Within r2SCAN+rVV10, the NO2(11-23) surface (space group R-3, no. 148) (remark: perhaps lowered by a distortion) is found to have a surface energy of 0.16 J/m2.

Within DFT-r2SCAN, the VSc4Cs7S12(11-20) surface (space group P3m1, no. 156) is found to have a surface energy of 0.23 J/m2.

Within DFT-r2SCAN, the RhV(1 1 0) surface (space group Pm-3m, no. 221) is found to have a surface energy of 2.11 J/m2.

Within DFT-r2SCAN, the (011) surface of Pt5Ge (space group C2/m) is found to have a surface energy of 1.57 J/m2.